DFT results

Task: estimate the r2SCAN+U, with faces that a learned potential relaxed and DFT didn't result for NiKO<sub>2</sub> in C2/m, monoclinic.
Answer: 5 nm particle formation energy from slabs optimized with a machine learning potential rather than DFT -1.183 eV atom⁻¹

Task: estimate the r2SCAN+rVV10 result for Hg2SeS in P-4m2.
Answer: heat of formation -0.2 eV atom⁻¹

Q: What does DFT-r2SCAN give for Ga<sub>2</sub>CoSc<sub>5</sub> in Pbam, orthorhombic?
A: The heat of formation is -0.4 eV atom⁻¹.

Q: What does DFT-r2SCAN give for Ti<sub>3</sub>La<sub>2</sub>O<sub>9</sub> in P-3c1, trigonal?
A: The bulk modulus is 191 GPa.